Computed values

Crystal; System; Method; Remark; r(Ga-As) [Å]; Surface–adsorbate Ga–F bond length [Å]
clean GaAs(110); "surface Ga atom (bonded to 2 As, and to F of the adsorbate; 0.3 Å below the adsorbate-free surface's top heavy atom) beside reacted NF3 (split into FN (on As and Ga) and 2 × F (on Ga)), θ = 0.74 nm⁻²"; r2SCAN+rVV10; other products may be lower; 2.39; 1.76